Compound & Symmetry & System & Method & Remark & Result \\
\hline
Al4InNPAs3 & Cm & - & GFN1-xTB (tight binding) & - & elastic-constant Debye temperature T$_{D}$ 319.9 K \\
Cd3HgSTe3 & Pm & - & GGA-PBEsol & - & average volume per atom 31.7 Å3/atom \\
Ba1 Ca2 O3 & Immm & - & r²SCAN & - & average volume per atom 16.3 Å3/atom \\
GeAsSe & Pnna & - & rVV10 & without LO-TO splitting & highest phonon wavenumber at q = 0 (without LO–TO splitting) 295 cm⁻¹ \\
CuAu-ordered Ga$_{0.5}$Al$_{0.5}$N & - & pressure: 5 GPa & PBE0 & - & computed E$_{g}$ 5.10 eV \\
ordered In$_{0.5}$Al$_{0.5}$Te & R-3m & - & MACE-MPA-0 (machine-learned potential) & - & Voigt–Reuss–Hill shear modulus 17.38 GPa; E$_{Hill}$ 44.72 GPa; elastic stiffness c11 64.04 GPa; elastic stiffness c12 22.83 GPa; elastic stiffness c13 26.16 GPa; elastic stiffness c33 41.46 GPa \\
Ir3 Ru1 Sr8 & Pm-3m & -1% uniaxial strain parallel to [111] & HSE & - & computed E$_{g}$ 0.00 eV \\
Co1 Pt1 W1 & Imm2 & uniaxially strained by +2% along [010], zero transverse strain & PET-OMat-S (machine-learned potential) & - & E(ε) − E(0) 5.454 meV atom⁻¹; uniaxial stress (tension positive) 6.223 GPa \\
K1 Sm1 Te2 & R-3m & - & PBEsol+U & - & net magnetic moment μ 1.37 μB per atom \\
Al2 S2 Se1 & Cc & - & HSE & - & effective mass of electrons 0.30 mₑ \\
Cu1 In1 Mg1 & F-43m & - & GGA-PBEsol & - & elastic stiffness c44 24.56 GPa; Poisson's ratio (Voigt–Reuss–Hill average) 0.318; polycrystalline longitudinal elastic wave velocity v$_{l}$ 4.186 km/s; v$_{t}$ (polycrystal) 2.161 km/s; elastic-constant Debye temperature T$_{D}$ 266.7 K \\
As2 Ba1 O8 Pt1 & C2/m & - & r²SCAN & doubtful & reciprocal of the direction-averaged inverse hole effective mass 2.357 mₑ \\
1T-GeTe2 & P-3m1 & - & r²SCAN+rVV10 & - & DOS within ~0.2 eV of E$_{F}$ 0.514 states/eV per atom; mean magnitude of the group velocity on the Fermi surface 10.94 10⁵ m/s \\
Bi1 Na1 Se2 & R-3m & - & optB86b-vdW+U & - & computed minimum direct band gap 1.285 eV \\
ordered In$_{0.75}$Al$_{0.25}$As$_{0.25}$Sb$_{0.75}$ & Pm & - & MACE-MPA-0 (machine-learned potential) & - & formation energy -0.15 eV per atom \\
Ag1 Mg1 Zn2 & P4/mmm & - & HSE & - & formation energy -0.07 eV per atom \\
tetragonal PbTiO3 & P4mm & - & DD-r²SCANH & - & computed E$_{g}$ 3.19 eV \\
Hf2 Si4 Ti1 W1 & Pmm2 & - & DFT-LDA & - & DOS within ~0.2 eV of E$_{F}$ 0.609 states/eV per atom \\
S2 Si1 & Pna2$_{1}$ & (001) biaxial strain, ε$_{∥}$ = +1.5%, ε$_{⊥}$ = 0 & PET-OMAD-S (machine-learned potential) & - & softest optical mode frequency at q = 0 (negative if unstable) 80.83 cm⁻¹ \\
Ca1 Cl1 H1 S1 & P6$_{3}$mc & at the lattice parameters of SrHSCl & r²SCAN & - & mean distance to the closest neighbouring atom 2.127 Å; avg. NN distance at the Ca site (6 neighbors) 2.914 Å \\
Au4 In7 Pd1 & P-43m & - & GGA-PBEsol & - & average volume per atom 22.4 Å3/atom \\
La1 Ni1 O4 & P-1 & uniaxially strained by +2% along [001], zero transverse strain & PBEsol+SOC & - & net magnetic moment μ 0.16 μB per atom \\
B2 RhAl & - & - & SCAN & - & DOS within ~0.2 eV of E$_{F}$ 0.235 states/eV per atom; mean magnitude of the group velocity on the Fermi surface 6.067 10⁵ m/s \\
Ba1 Cd3 O8 Sn2 & Pm & - & HSE & - & computed E$_{g}$ 2.42 eV \\